Simulation summary

We ran DFT (r2SCAN) on H-LiTa$_3$O$_8$ (space group #51) and found that its hole eff. mass (b direction) is 1.7 m₀ and its effective mass of holes in the a direction is 16 m₀.
We ran r2SCAN+U on zinc cobalt palladium oxide (ZnCoPdO$_4$) (space group #74) and found that its hole eff. mass (b direction) is 4.4 m₀, its effective mass of holes in the a direction is 5.1 m₀ and its c-axis hole mass m$_h$,c is 6.2 m₀.
When cesium sodium arsenide (Cs$_2$NaAs) (space group #194) is calculated with r2SCAN+rVV10, the effective hole mass parallel to the ab plane is 3.3 m₀ and the c-axis hole mass m$_h$,c is 8.9 m₀.
When cesium sodium neptunium bromide (CsNaNpBr$_6$) (space group #163) is calculated with r2SCAN+rVV10, the effective hole mass parallel to the ab plane is 47 m₀ and the c-axis hole mass m$_h$,c is 48 m₀.
When InSb$_2$S$_4$F (space group #12) is calculated with r2SCAN+rVV10, the effective hole mass along a direction tilted 6° from the normal to the b–c plane is 0.93 m₀, the hole eff. mass (b direction) is 1.5 m₀ and the m* of holes at 6° from the c-axis is 3.1 m₀.
We ran DFT (r2SCAN) on K4La3PuO8 (space group R-3m) and found that its effective hole mass parallel to the ab plane is 44 m₀.
When gadolinium tantalum oxide (GdTa$_7$O$_{19}$) (space group #188) is calculated with DFT (r2SCAN), the effective hole mass parallel to the ab plane is 11 m₀ and the c-axis hole mass m$_h$,c is 8.4 m₀.
We ran DFT (r2SCAN) on magnesium chromium oxide (MgCrO$_4$) (space group #63) and found that its effective mass of holes in the a direction is 1.2 m₀, its hole eff. mass (b direction) is 2.6 m₀ and its c-axis hole mass m$_h$,c is 8.7 m₀.